According to r²SCAN, the hcp Ru Σ13 (31$\bar{4}$0)[0001] symmetric tilt grain boundary containing Co (replacing ruthenium 2.0 Å from the grain-boundary plane, one solute atom for every 0.83 nm²) (remark: this method missed its lab check) has a ΔE$_{seg}$ (bulk Ru substitutional reference, negative = exothermic segregation) of -0.17 eV.
According to r²SCAN+SOC, SnPtSr (space group #62) (crystal structure from r2SCAN, cell edges b, a, c in order of increasing length) has a ρ₀λ product along a (constant mean free path approximation) of 33.3 ×10⁻¹⁶ Ω m², a ρ₀λ product along b (constant mean free path approximation) of 19.8 ×10⁻¹⁶ Ω m², a ρλ along the c axis at constant λ of 24.9 ×10⁻¹⁶ Ω m² and a ρλ product (constant mean free path, from the direction-averaged conductivity) of 24.9 ×10⁻¹⁶ Ω m².
According to r²SCAN, Al at the Σ11 (332)[1-10] symmetric tilt grain boundary in bcc Mo (one solute atom per 0.93 nm²) (remark: this method missed its lab check) has an energy change on moving the solute from a substitutional site in bulk Mo to the most stable segregation site of -0.19 eV.
According to ωB97M-V//r²SCAN+rVV10, tetrakis(tert-butoxo)hafnium adsorbed on a full inhibitor layer of aniline (bound by aniline + OH* → C6H6N* + H2O; 4.2 per nm²) on amorphous HfO$_{2}$ surface with an OH density of 6.7 nm⁻² (surface cell area 1.19 nm²) (remark: not checked against measurements; crowded by its periodic images; one patch of a glass that a learned potential made) has an energy of molecular adsorption, with negative values meaning bound of -1.20 eV.
At the LAK on r²SCAN geometries level, Mo-doped ZnO (P63mc, 6.25% of Zn sites substituted, 2.6×10²¹ cm⁻³) (without spin-orbit coupling, periodic arrangement of neutral dopant atoms, undoped bulk r2SCAN cell dimensions) (remark: not checked against measurements) shows a mean energy of the second-lowest minority-spin Mo d level in the conduction band (above the valence band edge) of 4.65 eV, a bottom of the second-lowest minority-spin Mo d level in the conduction band (above the valence band edge) of 4.26 eV, a top of the second-lowest minority-spin Mo d level in the conduction band (above the valence band edge) of 5.59 eV, a filling of the second-lowest minority-spin Mo d level in the conduction band of 0.0 % and a share on Mo of the second-lowest minority-spin Mo d level in the conduction band of 66 %.
At the PBEsol level, pseudomorphic V on clean TiC(100) (remark: the same calculation in r2SCAN+rVV10 missed its lab check on wetting; the program warned about an electronic state) shows an energy released per atom on forming the first monolayer from free gas-phase atoms (positive if exothermic) of 4.93 eV.
According to B3LYP-D4/C-PCM, the intermediate in the aqueous cleavage of the Zr-N bond of Zr(OH)3-NH2 (a cluster model of the oxidised surface of a nitride of Zr) by F⁻ (3 further explicit waters, etchant at 1 mol/L, a path on which the metal first binds the new group; at this point: with the bond whole and a new group other than water on the metal) has a Zr–N_LG distance (LG: leaving group) of 2.434 Å, a d(Zr–F) of the new bond of 2.043 Å and an entering group–reaction centre–leaving group bond angle of 80 °.
According to rev-vdW-DF2, solid Zr(C5H4tBu)2Cl2 (molecular crystal, space group P21, 2 formula units per primitive cell, hypothetical packing copied from the Ti analogue) (remark: this method missed its lab check on differences between like compounds; this functional's sublimation energies depend on the pseudopotentials) has a static sublimation energy without vibrational contributions of 142.8 kJ/mol, a subl. enthalpy (298 K, ΔE$_{static}$ − 2RT approximation) of 137.9 kJ/mol, a rigid-molecule static sublimation energy (in-crystal molecular geometry) of 147.9 kJ/mol and an intramolecular energy change on going from the crystal conformation to the relaxed gas-phase conformation of -5.1 kJ/mol.